Simulation summary

Task: estimate the GGA-PBEsol result for HfO₂Se₂Zr [Pmm2] (P = 5 GPa) (remark: doubtful).
Answer: static dielectric constant 45.5

Q: What does GGA-PBEsol give for Al₂As₃In [Imm2] (-1% strain applied along the [001] axis) (remark: doubtful)?
A: The static dielectric constant is 13.2.